First-principles data

[SevenNet-l3i5 (machine-learned potential)] Zn2YLaAs2O2 (P4mm, no. 99), 1 + 1 superlattice: energy of formation = -1.8 eV per atom
[PET-OMat-S+D3(BJ) (machine-learned potential)] SnCu4GeS6 (P1, no. 1), 2 + 2 superlattice: energy of formation = -0.4 eV per atom
[LAK] MoCrO4 (R3m, no. 160), 1 + 1 superlattice (remark: doubtful: it includes the strain energy of another functional's geometry): energy of formation = -1.8 eV per atom
[PET-OMAD-S (machine-learned potential)] Ta3Nb3GaPt (R3), 1 + 1 superlattice: energy of formation = -0.3 eV per atom
[DFT-HSE06] Al3CuAg2W2 (P4mm, no. 99): energy of formation = 0.3 eV per atom
[DFT-PBEsol] PtGeTe (P213, no. 198): energy of formation = -0.5 eV per atom
[optB88-vdW] CoPdPt6Si2Ge2 (Pm), 1 + 1 superlattice (remark: doubtful: it includes the strain energy of another functional's geometry): energy of formation = -0.4 eV per atom
[PET-OMat-S (machine-learned potential)] RhIr4 (I4/m, no. 87): energy of formation = 0.0 eV per atom
[mBEEF] Nb2Hf2C2SeS (P-6m2, no. 187), 1 + 1 superlattice: energy of formation = -1.0 eV per atom
[PET-OMAD-S (machine-learned potential)] A15 Mo3Si (Pm-3n, no. 223): energy of formation = -0.4 eV per atom [lab value: formation enthalpy = -125.2 kJ/mol (single crystal, 298 K)]
[DFT-r2SCAN] PdNb (P4/nmm, no. 129): energy of formation = -0.3 eV per atom
[MACE-MPA-0 (machine-learned potential)] AlGa2BP3Sb (P3m1, no. 156), 1 + 1 superlattice: energy of formation = -0.1 eV per atom